## OH-terminated amorphous Ta2O5 (4.7 OH nm⁻²), Al atom (in C3H7AlO; bonded to O, and to 3 O of the surface) of the adsorbed product of the step O-H* + O-AlMe(OiPr)* → (O)2Al(OiPr)* + CH4 (earlier: AlMe2(OiPr) monomer binds at O-H and loses Me as CH4), surface concentration Γ = 0.79 nm⁻²
r²SCAN+rVV10 results
remark: one small patch, and a learned potential made the glass; the surface is metastable, as it has a lower form; the product may have lower forms
aluminum–oxygen bond length: 1.68 Å
min. Al-O bond length (to surface): 1.77 Å
longest adsorbate–surface Al–O bond: 1.80 Å
height relative to the topmost heavy atom of the surface before adsorption: -0.4 Å

## interstitial Mg in amorphous Y2O3, charge state q = +2, arithmetic mean over cells
HSE06 on r²SCAN geometries results
remark: not checked against measurements; a learned potential made the glass
migration energy barrier to a distance of 10 Å, referenced to the lowest site: 3.40 eV